r2SCAN+rVV10 run on orthorhombic AgSbSe in No. 62 finished: calculated density = 5.91 g cm⁻³, signed distance to the hull of all other phases (positive above) = 70 meV/atom, cohesion energy = 2.98 eV/atom
DFT-r2SCAN run on monoclinic Ba2Sn3O8 in No. 12 finished: calculated density = 5.98 g cm⁻³, signed distance to the hull of all other phases (positive above) = 46 meV/atom, cohesion energy = 5.09 eV/atom
DFT-r2SCAN run on rhombohedral Y3IrPd3 in No. 148 finished: calculated density = 9.04 g cm⁻³, signed distance to the hull of all other phases (positive above) = 7 meV/atom, cohesion energy = 5.46 eV/atom, density of states at the Fermi energy = 0.38 per eV per atom
DFT-r2SCAN run on MgFeIr2 in P4/mmm finished: calculated density = 13.69 g cm⁻³, signed distance to the hull of all other phases (positive above) = 1 meV/atom, cohesion energy = 5.45 eV/atom, density of states at the Fermi energy = 0.27 per eV per atom
DFT-r2SCAN run on Hf2SnO5 in P21/c finished: calculated density = 8.78 g cm⁻³, signed distance to the hull of all other phases (positive above) = 26 meV/atom, cohesion energy = 6.95 eV/atom
DFT-r2SCAN run on BeAl2SnN4 in Pc finished: calculated density = 4.60 g cm⁻³, signed distance to the hull of all other phases (positive above) = 42 meV/atom, cohesion energy = 5.20 eV/atom
DFT-r2SCAN run on Ho2CoGe6 in Cmce finished: calculated density = 8.18 g cm⁻³, signed distance to the hull of all other phases (positive above) = -23 meV/atom, density of states at the Fermi energy = 0.30 per eV per atom
r2SCAN+rVV10 run on orthorhombic Rb2Te3 in No. 36 finished: calculated density = 4.56 g cm⁻³, signed distance to the hull of all other phases (positive above) = -19 meV/atom, cohesion energy = 2.70 eV/atom
r2SCAN+rVV10 run on TbYSb2 in R-3m finished: calculated density = 6.88 g cm⁻³, signed distance to the hull of all other phases (positive above) = 0 meV/atom, density of states at the Fermi energy = 0.11 per eV per atom
r2SCAN+rVV10 run on Cs12Ag5BiCuV5Te24 in P1 finished: calculated density = 5.08 g cm⁻³, signed distance to the hull of all other phases (positive above) = 42 meV/atom, cohesion energy = 3.15 eV/atom
DFT-r2SCAN run on trigonal Cd4Ti8N7 in No. 164 finished: calculated density = 6.69 g cm⁻³, signed distance to the hull of all other phases (positive above) = 19 meV/atom, cohesion energy = 5.43 eV/atom, density of states at the Fermi energy = 0.41 per eV per atom
DFT-r2SCAN run on hexagonal SrTa4O11 in No. 182, no spin finished: calculated density = 7.81 g cm⁻³, cohesion energy = 7.28 eV/atom